DFT results

In experiments on Hg (rhombohedral, R-3m), the density is 14.3 g/cm³. When rhombohedral elemental mercury (R-3m, rhombohedral) is calculated with PBE, the density ρ is 11.28 g cm⁻³.
We ran rVV10 on a nanosheet of In3AlGa2Se6 (+2.4% biaxial strain in its plane) and found that its orientationally averaged effective hole mass (harmonic average) is 2.100 m_0, its elastic strain energy is 8.454 meV per atom and its mean normal membrane stress (tension positive) is 1.568 N/m.
When tetragonal LuTaSe4 (P-4m2, tetragonal) is calculated with SevenNet-0 (machine-learned potential), the bulk modulus is 77 GPa.
When tetragonal tungsten digermanide (I4/mmm, tetragonal) (on the lattice of WSi2) is calculated with PBEsol (remark: without LO-TO splitting), the highest optical phonon frequency at Γ is 326 1/cm.
When VWN2 (Pmm2) (-0.8% uniaxial strain along [001]) is calculated with PET-OMat-S (machine-learned potential), the elastic strain energy is 1.076 meV per atom and the tension-positive uniaxial stress is -4.479 GPa.
When LaPd2Sb2 (P4/nmm) (+1% biaxial strain in the (100) plane, other dimensions held) is calculated with PBEsol, the density of states within about 0.2 eV of the Fermi energy is 0.381 states/eV per atom, the elastic strain energy is 3.104 meV per atom and the average in-plane stress (tensile positive) is 2.168 GPa.
We ran PBE on orthorhombic WGeSi (Cmmm, orthorhombic) (+2.4% biaxial strain in the (001) plane, other dimensions held) and found that its density of states within about 0.2 eV of the Fermi energy is 0.240 states/eV per atom, its elastic strain energy is 24.52 meV per atom and its average in-plane stress (tensile positive) is 10.60 GPa.
When InGa3AlP5 (R3m) is calculated with PBE, the computed energy gap is 1.12 eV.